Calculated properties

- hydroxylated (001) surface of monoclinic HfO2 with 7.6 bridging OH groups per nm², F atom (bonded to B, and to Hf of the surface) of intact adsorbed BF3, coverage 0.95 × 10¹⁴ cm⁻²: r2SCAN on r2SCAN+rVV10 geometries Bader charge of F (ground state) -0.81 e, Bader charge of F (with the core hole, counting its charge) -0.03 e, adsorbate's gain of Bader electrons with the core hole (which overstates the charge transfer) 0.16